{"formula": "HfO2 (amorphous, 6.7 surface OH per nm²)", "case": "surface O atom (bonded to 2 Hf, and to Al of the adsorbate; 1.4 Å below the adsorbate-free surface's top heavy atom) beside the adsorbed product of the step O-AlMe2* + H2O → O-AlMe(OH)* + CH4 (earlier: AlMe3 monomer binds at O-H and loses Me as CH4), θ = 0.84 nm⁻²", "xc": "r2SCAN ΔSCF on r2SCAN+rVV10 geometries", "remark": "its lab check passed, but had no case like this; one small patch, and a learned potential made the glass; the product may have lower forms", "binding energy E_b of the oxygen 1s level with respect to the vacuum level of the surface without adsorbates (calibrated to one measured line) [eV]": 535.10, "ΔBE(O 1s) vs. the substrate peak [eV]": 0.75, "O 1s CLS in the initial-state approximation, relative to the substrate peak [eV]": 0.27, "final-state term of ΔE_B(O 1s) relative to the substrate peak [eV]": 0.48}
{"formula": "hydroxylated (010) face of beta-Ga2O3 bearing 5.8 terminal and 5.8 bridging OH groups per square nanometer", "case": "surface O atom (bonded to 2 Ga, and to Al of the adsorbate; 1.8 Å below the adsorbate-free surface's top heavy atom) beside the adsorbed product of the step O-H* + AlMe3 → O-AlMe2* + CH4, θ = 0.73 nm⁻²", "xc": "PBEsol ΔSCF on r2SCAN+rVV10 geometries", "remark": "its lab check passed, but had no case like this; the product may have lower forms", "binding energy E_b of the oxygen 1s level with respect to the vacuum level of the surface without adsorbates (calibrated to one measured line) [eV]": 535.43, "ΔBE(O 1s) vs. the substrate peak [eV]": -0.34}